{"compound": "indium gallium zinc oxide", "space_group": "R3m, rhombohedral", "system": "strontium substitutional on gallium (Sr_Ga), ordered host, 1×10²⁰ defects per cm³ in charge state -1, at 300 K, within the RTA, excluding free-carrier scattering", "method": "HSE06 (partly with r²SCAN force constants) + T-matrix and Boltzmann transport", "remark": "the same calculation in r2SCAN missed its lab check on dopants that give free carriers; the defect's scattering is probably a little low; the real, disordered material conducts heat much less well", "vibrational frequency below which modes carry 50% of the phonon heat flux [THz]": 1.3, "MFP at the 50% point of the phonon thermal conductivity accumulation function [nm]": 230}
{"compound": "amorphous In-Zn-O with In:Zn = 5:1", "system": "O atom (bonded to 3 In at 2.05 to 2.21 Å), defect-free, melt-quenched sample 7", "method": "r2SCAN meta-GGA", "remark": "such values missed their lab check; a learned potential made the glass", "¹⁷O quadrupole coupling constant (C_Q) [MHz]": 3.31, "quadrupolar asymmetry": 0.69}
{"compound": "wurtzite ZnO", "space_group": "P63mc", "system": "Ag on Zn's site next to In on Zn's site, charge +1, spin 1/2, about C1 symmetry, nucleus: In with 4 O at 2.01 to 2.06 Å, part of the defect, 3.55 Å from the atom with the most spin", "method": "HSE06 hybrid DFT", "remark": "rough, as it's sensitive to the k-mesh; the isotropic part lacks core polarization", "¹¹⁵In hyperfine A-tensor eigenvalue with the smallest absolute value [MHz]": -3.70, "¹¹⁵In A-tensor principal component (middle in magnitude) [MHz]": -4.05, "A(¹¹⁵In) principal value (largest in magnitude) [MHz]": -4.62}
{"compound": "amorphous In-Ga-Zn oxide (In:Ga:Zn = 3:2:1)", "system": "24 Ga atoms, defect-free, quenched sample 5", "method": "r2SCAN meta-GGA", "remark": "such values missed their lab check; a learned potential made the glass", "mean absolute C_Q(⁷¹Ga) (all sites) [MHz]": 14.4, "mean absolute value of C_Q (eQV_zz/h) for ⁷¹Ga in the 17 GaO4 units [MHz]": 13.0, "mean absolute value of C_Q (eQV_zz/h) for ⁷¹Ga in the 5 GaO5 units [MHz]": 19.0}
{"compound": "amorphous SiO2 with 4.1 OH per nm²", "system": "band of the O-C stretch of CH3 bonded to O (mixed with the Si-O stretch of O bonded to C and Si; the higher in wavenumber of 2 such; one mode per cell) at the reacting site after the step O-H* + SiPh(OMe)3 → O-SiPh(OMe)2* + MeOH, 1.5 nm² cell", "method": "rev-vdW-DF2", "remark": "one small patch, and a learned potential made the glass; the product may have lower forms", "mean bond distance of the stretching bonds [Å]": 1.433}
{"compound": "Al/H co-substituted polar orthorhombic ZrO2, Al at 3.12% of the cation sublattice and H at 1.56% of the anion sublattice", "system": "stress-free, one Zr31AlO63H SQS, most favourable unconstrained ferroelectric reversal path identified in a cell of 32 f.u.", "method": "HSE06 on r²SCAN+rVV10 geometries", "computed E_gap (at the transition state) [eV]": 5.5}
{"compound": "V_O with added H near the a-HfO2/a-SiO2 interface (model 2)", "system": "a-HfO2 side of interface 1, d = 0.3 Å", "method": "TASK", "remark": "one site in one model; a metastable level in HSE06; the same calculation in HSE06 missed its lab check", "Fermi level above the amorphous HfO2 VBM at which charge states 0 and -1 have equal formation energy [eV]": 3.62}
{"compound": "molybdenum", "space_group": "Im-3m, cubic", "system": "substitutional-interstitial Ag-O pair (Ag on the Mo site), supercell, N_sites = 108", "method": "RPBE on rescaled r²SCAN geometries", "remark": "not checked against measurements; the interaction reaches far, so further shells and periodic images may matter; only an order of magnitude, with no vibrational entropy", "log10 of the equilibrium association constant K = [XY]/([X][Y]) in dilute solution at 100 °C (pair and free-solute concentrations per host atom)": 8.7, "log10 of the equilibrium association constant K = [XY]/([X][Y]) in dilute solution at 400 °C (pair and free-solute concentrations per host atom)": 5.1}
{"compound": "amorphous In-Ga-Zn-O (In:Ga:Zn = 1:2:1)", "system": "Zn atom (bonded to 5 O; 3.62 Å from the defect) at an O vacancy with one H 3.5 Å away (charge -1; as H on metal; the missing O was bonded to 1 In and 2 Ga; the metals nearest to the vacant site are In at 1.5 Å, Ga at 1.7 Å, In at 2.6 Å, Ga at 2.9 Å and Ga at 3.2 Å)", "method": "LAK on r²SCAN geometries", "remark": "such values missed their lab check; a learned potential made the glass; metals trap two of the electrons, and in HSE06 such forms are almost never as stable as charge +1", "QCC C_Q for Zn-67 [MHz]": 11.8}
{"compound": "iridium monosilicide", "space_group": "Pnma, orthorhombic", "system": "vacancy-mediated niobium diffusion, substitutional on the Ir site, paired with an Ir vacancy, b < a < c setting, chemical potentials limited by the elemental phases or spontaneous vacancy formation, competing compounds neglected", "method": "optB86b-vdW on r²SCAN geometries", "remark": "the same calculation in r2SCAN missed its lab check; an upper bound; diffusion in real samples may be far faster", "Q with thermal equilibrium vacancies (Ir-rich limit) [eV]": 4.34, "Q with thermal equilibrium vacancies (Si-rich limit) [eV]": 3.04}
{"compound": "amorphous In-Ga-Zn-O (In:Ga:Zn = 2:2:1)", "system": "random O atom, no defects", "method": "r²SCAN with half a core hole", "remark": "such values missed their lab check; a learned potential made the glass", "⟨E_onset⟩ of the O K edge (mean of 64 sites, σ_abs = 0.25 Mb, broadening 1 eV, aligned to exp. ZnO peak) [eV]": 531.93, "lower end of the range of oxygen K-edge onsets across 64 sites (defined at 0.25 Mb, 1 eV spectral broadening, energy axis calibrated with the measured ZnO peak) [eV]": 530.79, "max E_onset of the O K edge (64 sites, σ_abs = 0.25 Mb, broadening 1 eV, aligned to exp. ZnO peak) [eV]": 533.44, "O K-edge NEXAFS onset scatter (1σ, N = 64 sites) [eV]": 0.50, "mean E_onset at the O K edge (11 sites bonded to 2 In + 1 Ga, threshold 0.25 Mb, broadening 1 eV, calibrated to expt. ZnO peak) [eV]": 531.60, "O K-edge XAS onset energy averaged over the 5 sites coordinated by 2 In, 1 Ga and 1 Zn (at a cross section of 0.25 Mb, broadened by 1 eV, aligned to the experimental ZnO peak) [eV]": 532.13}
{"compound": "gaseous TaCl3(OH)", "system": "name: trichloro(hydroxo)tantalum", "method": "binary-encounter-Bethe (BEB) theory on G0W0 levels//ωB97X-D3(BJ)", "remark": "not checked against measurements", "total electron-impact ionization cross section at 8 eV [Å²]": 0.0671, "total electron-impact ionization cross section at 10 eV [Å²]": 0.299, "total electron-impact ionization cross section at 12 eV [Å²]": 0.547, "total electron-impact ionization cross section at 15 eV [Å²]": 2.68, "total electron-impact ionization cross section at 20 eV [Å²]": 6.80, "total electron-impact ionization cross section at 30 eV [Å²]": 12.1}
{"compound": "H2 adsorbed on Rh(111) precovered with hexafluoroacetylacetonate at 1.9 per nm²", "system": "1.57 nm² cell, hfac: hexafluoroacetylacetonate", "method": "rev-vdW-DF2", "remark": "this method missed its lab check on clean surfaces", "energy of adsorption (negative = exothermic) [eV]": -0.44}
{"compound": "MgZn3Se4", "space_group": "P-43m, cubic", "system": "boron substitutional on magnesium (B_Mg), chemically ordered alloy", "method": "r²SCAN with HSE06 band edges + a hydrogenic model with r²SCAN's band mass", "remark": "the host's gap may be too narrow; this method missed its lab check", "(+1/0) CTL above the VBM [eV]": 2.61, "(+1/0) CTL below the CBM [eV]": 0.03}
{"compound": "reaction of [Hf(OH)4(H2O)2] with C4H6O4 in water to give [Hf(C4H4O4)(OH)2(H2O)2] and 2 H2O", "system": "ligand, in any protonation state: succinate", "method": "r²SCAN-D4/SMD//B3LYP-D4 with no outer waters", "remark": "not checked against measurements, and ωB97M-V/SMD's mean absolute error on binding constants is 9.3 log units", "log K at 25 °C": 6.6}
{"compound": "the second transition state in the aqueous cleavage of the Si-Br bond of Si(SiH3)3-Br (a cluster model of silicon after a halogen's etch) by HF", "system": "6 further explicit waters, etchant at 1 mol/L, associative path; at this point: 2 H transfers", "method": "ωB97M-V/SMD//B3LYP-D4", "Wiberg bond index (WBI) for the Si-Br bond to the departing group": 0.20, "IAO partial charge of the central Si [e]": 0.46, "partial charge on the leaving bromine from intrinsic atomic orbital analysis [e]": -0.67}